Measurements on HfSe3 (P21/m) find an optical gap of 1.02 eV (ZrSe3 type, diffuse reflectance spectroscopy). vdW-DF3-opt1 gives HfSe₃ (space group P2₁/m, No. 11) a calculated largest energy gap near the Fermi level of 0.278 eV and a calculated E_gap (HOMO-LUMO) of 0.278 eV.
r²SCAN+SOC gives VWTaC₃ (space group P3m1, No. 156) a density of states N(E) averaged over approximately E_F ± 0.2 eV of 0.483 states/eV per atom.
PBEsol predicts that Ti_Zn (q = 0) in TiPd₃Zn₂ (space group P4/mmm, No. 123) (calculated in a cell of 24 atoms) has a density of states N(E) averaged over approximately E_F ± 0.4 eV of 0.635 states/eV per atom, a spin polarisation near the Fermi level of 1.13 %, a net spin magnetic moment per cell of 1.29 Bohr magnetons and a largest local spin magnetic moment μ_spin of 0.303 Bohr magnetons.
PBEsol gives ScMnGe (space group I4/mmm, No. 139) a cell volume per atom of 16.0 Å³/atom.
rev-vdW-DF2 predicts that the (101) surface of Ta4NbIr5 (space group P4/mmm) (11.3 Å film) (remark: doubtful: it includes the strain energy of another functional's geometry) has a surface energy γ of 3.21 J/m2.
r2SCAN gives Co7PdMn4Ga4 (space group Amm2) (middle pair) (remark: doubtful: it includes the strain energy of another functional's geometry) a defect pairing energy (negative when pairing is favourable) of -0.061 eV.
r2SCAN gives a (110) film of Sr2V2O7 (about 12 Å thick (on the ordered crystal's own axes)) a calculated band gap of 3.76 eV.
r2SCAN predicts that the (10-10) surface of NiSn (space group P6/mmm) (10.6 Å film) has a work function φ of 4.51 eV.
HSE12s predicts that the (110) surface of YSc2Ni3 (space group P4/mmm) (9.0 Å film) has a calculated band gap of 0.00 eV.
LDA gives a sheet of ZnPSeS2 an ionisation energy of 6.02 eV.
r2SCAN predicts that a GaAlN₂(100) slab (space group Pna2₁, No. 33) (t_film = 8.2 Å) has an ionisation energy of 5.83 eV.
DD-RSH-CAM gives Cd substituting for Ga (site 3 of 7) in Ga7AlTe2Se6 (space group P3m1) (1 in 28) (remark: doubtful) a net spin magnetic moment per cell of 1 Bohr magnetons.
vdW-DF2 predicts that a film, in (110) orientation, of AuAg₈ (slab thickness ca. 12 Å, Miller indices {100} in the underlying cubic lattice, Cd substitution at the outermost Ag positions) has a calculated band gap of 0.00 eV.
HSE06 gives a LiInSe₂(10-10) slab (space group R-3m, No. 166) (t_film = 6.7 Å) an ionisation energy of 6.37 eV.
PET-OMat-S (machine-learned potential) predicts that WRhPt (space group Imm2, No. 44) (remark: without LO-TO splitting) has a highest phonon wavenumber at q = 0 (without LO–TO splitting) of 204 1/cm.
PET-MAD-S 1.6 (machine-learned potential) predicts that Ga₂AlP₂Sb (space group Imm2, No. 44) has a shear modulus (VRH average) of 39.97 GPa, an E_VRH of 100.1 GPa, a Poisson's ratio from the Hill-averaged bulk and shear moduli of 0.252, a Vickers hardness (empirical model) of 6.035 GPa, a polycrystalline longitudinal sound velocity of 5.338 km/s and a shear sound speed (polycrystalline) of 3.075 km/s.